DFT results

When fluorine incorporated in place of oxygen in the amorphous InGaZnO₄ network (at an O site originally bonded to Ga at 1.91 Å, In at 2.14 Å, In at 2.26 Å, In at 2.33 Å) is calculated with HISS (remark: a learned potential made the glass; not checked against measurements; one site in one model), the reaction energy of filling the O vacancy (negative if favourable) (from ½F2, charge 0 when empty and +1 when filled, Fermi level at the conduction band minimum) is -5.25 eV and the reaction energy of filling the O vacancy (negative if favourable) (from ½F2, charge +2 when empty and +1 when filled, Fermi level at the conduction band minimum) is -5.61 eV.